Computed values

GW (G₀W₀@PBE) predicts that ordered Sn0.25Si0.75 (No. 115) has a calculated E_gap of 0.59 eV. HSE06@PBE predicts that a sheet of SnBiSbTe4 (+1% in-plane uniaxial strain perpendicular to the shortest lattice vector) has a calculated E_gap of 0.92 eV. PBE+D3(BJ) gives alpha-quartz SiO2 (+2.25% axial strain in the [0001] direction) a calculated E_gap of 5.79 eV. In experiments on unstrained SiO2 (quartz, P3121), the band gap is 9.0 eV (approximate). r2SCAN gives RuO4 (No. 15) (ε_biax = -1.5% in the (100) plane) a calculated E_gap of 2.54 eV.